[DFT-PBEsol] TaNbAl6 in C2/m: density of electronic states g(E) within roughly 0.2 eV on either side of the Fermi level = 0.142 states/eV per atom
[DFT-r2SCAN] fcc barium, (111) surface, film thickness 10.7 Å (remark: doubtful): density of electronic states g(E) within roughly 0.2 eV on either side of the Fermi level = 1.956 states/eV per atom
[DFT-PBE] CoFe₃ in P4/mmm: density of electronic states g(E) within roughly 0.2 eV on either side of the Fermi level = 0.649 states/eV per atom, mean Fermi velocity ⟨vF⟩ = 3.122 10⁵ m/s, spin polarisation near the Fermi level = 9.45 %, highest spin magnetic moment among all atomic sites = 2.559 μ_B
[DFT-PBEsol] PdNiSi₂ in P2₁: density of electronic states g(E) within roughly 0.2 eV on either side of the Fermi level = 0.295 states/eV per atom
[optB88-vdW] TaWN₂ in Imm2: density of electronic states g(E) within roughly 0.2 eV on either side of the Fermi level = 0.356 states/eV per atom, mean Fermi velocity ⟨vF⟩ = 5.320 10⁵ m/s
[vdW-DF-C09] ScNbS2Se2 in C2/m: density of electronic states g(E) within roughly 0.2 eV on either side of the Fermi level = 0.217 states/eV per atom
[DFT-PBEsol] VNiSi in F4̄3m, (110) surface, film thickness 9.6 Å (remark: doubtful): density of electronic states g(E) within roughly 0.2 eV on either side of the Fermi level = 0.749 states/eV per atom
[r²SCAN+rVV10] PdNb2S6 in C2/m, sheet, 1 layer: density of electronic states g(E) within roughly 0.2 eV on either side of the Fermi level = 0.141 states/eV per atom
[DFT (LDA)] MoAl₂ in Cmmm: density of electronic states g(E) within roughly 0.2 eV on either side of the Fermi level = 0.726 states/eV per atom
[DFT-PBE] δ′-NbN in P63/mmc, (10-10) surface, 10.3 Å film: density of electronic states g(E) within roughly 0.2 eV on either side of the Fermi level = 0.500 states/eV per atom
[PW91+SOC] ZrTiSi2 in P21/m: density of electronic states g(E) within roughly 0.2 eV on either side of the Fermi level = 0.306 states/eV per atom
[DFT-PBE] manganese ditelluride (MnTe₂), slab cut parallel to the (001) plane, around 8 angstroms thick, outermost manganese swapped out for chromium: density of electronic states g(E) within roughly 0.2 eV on either side of the Fermi level = 0.531 states/eV per atom, spin polarisation near the Fermi level = 72.07 %, highest spin magnetic moment among all atomic sites = 3.098 μ_B
[DFT (LDA)] niobium diselenide (NbSe₂) in P6₃/mmc, nanosheet, number of layers: 2: density of electronic states g(E) within roughly 0.2 eV on either side of the Fermi level = 0.864 states/eV per atom
[revPBE] A15 tantalum, (001) surface, film thickness 5.9 Å: density of electronic states g(E) within roughly 0.2 eV on either side of the Fermi level = 1.727 states/eV per atom
[DFT (LDA)] body-centered cubic strontium, (110) surface, film thickness 16.5 Å (remark: doubtful): density of electronic states g(E) within roughly 0.2 eV on either side of the Fermi level = 1.064 states/eV per atom
[DFT-PBEsol] PtNiAl₂ in P4/mmm, (110) surface, film thickness 10.5 Å: density of electronic states g(E) within roughly 0.2 eV on either side of the Fermi level = 0.408 states/eV per atom